Simulation summary

compound & symmetry & method & frequency of the lowest Γ-point optical mode (negative values denote imaginary frequencies) [cm-1] \\
\hline
KIF & I4/mmm & PET-MAD-S 1.6 (machine-learned potential) & 46.56 \\